Calculated properties

PdAuZn (I4mm) by r²SCAN+rVV10 → ΔEf -0.4 eV/atom
PbNb2O6 (lead metaniobate) (C2/m) by DFT (LDA) → ΔEf -2.7 eV/atom
Mg2Sc2Pt3 (R-3m) by OFR2 (remark: doubtful: it includes the strain energy of another functional's geometry) → ΔEf -1.0 eV/atom
Ca2BiTaO6 (R-3) by DFT (LDA) (remark: doubtful: it includes the strain energy of another functional's geometry) → ΔEf -2.9 eV/atom